Calculated properties

compound, space group, method, ⟨d⟩ from the Br site to its 3 NNs [Å]
LaSc2Br3At6, Cm, r2SCAN+D3(BJ), 2.916